First-principles data

compound; symmetry; method; remark; net magnetic moment [μB per atom]
NaScTe₄Zr; R3m; r2SCAN+rVV10; -; 0.0
As₄MgSc₂Zr; I4/mmm; BEEF-vdW; -; 0.0
Na₂O₄PbZn; P2/m; r2SCAN+rVV10; -; 0.0
MoO₁₀P₂Ti; P4/n; DFT (r2SCAN); -; 0.0
monazite-type AsLaO₄; P2₁/c; r2SCAN+rVV10; -; 0.0
NbO₃Rb; R3m; DFT (r2SCAN); -; 0.0
CdSc2O4; Fd-3m; DFT (r2SCAN); -; 0.0
FKO₂Te; P1; DFT (r2SCAN); -; 0.0
ilmenite-type MgO₃Sn; -; DFT (r2SCAN); -; 0.0
monoclinic Ge₂In₂O₇; -; r2SCAN+rVV10; -; 0.0
Ir2SiB2; I4/mmm; DFT-PBE; -; 0.0
Cs₂O₉Rb₆Sb₂; C2/m; DFT (r2SCAN); -; 0.0
NbO₄Sc; P1̄; DFT (r2SCAN); -; 0.0
Ac₄As₂KTe₃; R3̄m; DFT (r2SCAN); -; 0.0
CdCl₂H₆N₂; Cmm2; r2SCAN+rVV10; -; 0.0
DySiTe₃; P3̄1m; DFT (r2SCAN); 4f moments left out; 0.0